| crystal | symmetry | case | theory | remark | result |
|---|---|---|---|---|---|
| YRh3B2 | P6/mmm | (0001) surface, ending in half a plane of YB2 over 3 Rh | r²SCAN | - | workfunction 3.14 eV |
| trigonal PdSe$_2$ | P$\bar{3}$m1, #164 | - | HSE | - | calculated monolayer band gap 1.08 eV |
| double perovskite NaNd$_2$IrO$_6$ | - | (001)-oriented surface, outermost layer 0.5 O (out of 2 O), subsurface NdO, NdO, 2 O, NaIr, 2 O, NdO, NdO, 2 O and NaIr, from the bulk band edges | HSE | 4f levels left out | electron affinity χ 4.10 eV |
| monoclinic InSb$_3$S$_6$ | P2$_1$/m, #11 | (001)-oriented surface, outermost layer S, subsurface Sb and S, from the bulk band edges | r²SCAN+rVV10 | - | electron affinity χ 4.51 eV |
| stannite Ag$_2$CdSnSe$_4$ | - | (001)-oriented surface, outermost layer a half layer of Ag, subsurface 2 Se, from the bulk band edges | HSE | - | ionisation energy 5.51 eV |
| double perovskite Ca$_3$WO$_6$ | - | O interstitial (O$_{\mathrm{i}}$), in the growth that favours it most | r²SCAN with HSE06 band edges | further charges may be stable | formation energy (charge +2, Fermi level at VBM) -0.12 eV; formation energy (charge +1, Fermi level at VBM) 0.74 eV; formation energy (charge 0, Fermi level at VBM) 2.03 eV; formation energy (charge -1, Fermi level at VBM) 5.01 eV; formation energy (charge -2, Fermi level at VBM) 7.90 eV |
| cubic Y2O3 | Ia-3 | Ge on Y's site next to N on O's site | HSE | some electrons of Ge_Y–N_O(-3) may be the host's own; some electrons of Ge_Y(-2) may be the host's own | E$_b$ for Ge$_{\mathrm{Y}}^{-2}$ + N$_{\mathrm{O}}^{-1}$ → (Ge$_{\mathrm{Y}}$–N$_{\mathrm{O}}$)$^{-3}$ (energy cost of separating the pair) 0.12 eV |
| MoRuP | Pnma | (210) surface, ending in P over Mo | r²SCAN | - | workfunction 4.55 eV |
| Gd$_{0.375}$Y$_{0.625}$VO$_4$ | I4$_1$/amd, #141 | substitutionally disordered alloy | r²SCAN | - | average Gd–O nearest-neighbor distance 2.40 Å; average Y–O nearest-neighbor distance 2.37 Å |
| scheelite-type SrMoO$_4$ | - | neutral Mo vacancy (V$_{\mathrm{Mo}}$), Mo-rich | r²SCAN | - | ΔM$_{net}$ 0.0 μB |
| Ca4MgSi2N6 | Fddd | Al on Si's site, in the growth that favours it most | r²SCAN with HSE06 band edges | further charges may be stable | formation energy (charge 0, Fermi level at VBM) 1.61 eV; formation energy (charge -1, Fermi level at VBM) 2.17 eV |
| vacancy-ordered double perovskite Cs2SnCl6 | Fm-3m | (110) surface, ending in 2 Cl over Cs2SnCl2, from the bulk band edges | r²SCAN+rVV10 | - | ionisation energy 7.65 eV |